According to DFT-r2SCAN, N at the Mo Σ3 (111) symmetric tilt GB with [1-10] tilt axis (bcc) (Γ = 1/0.69 atoms/nm²) (remark: only its sign was checked against measurements) has a ΔW_sep per solute atom (Rice-Wang), solute at the most stable site of either fracture surface, negative for embrittlement of 0.25 eV and a ΔW_sep (solute at its lowest-energy fracture-surface site) of 0.06 J/m². According to DFT-PBEsol, Mn in the fcc-Cu Σ9(111)/(-1-15)[1-10] asymmetric tilt GB (Γ = 1/1.00 atoms/nm²) (remark: only its sign in r2SCAN was checked against measurements) has a ΔW_sep per solute atom (Rice-Wang), solute at the most stable site of either fracture surface, negative for embrittlement of 0.17 eV.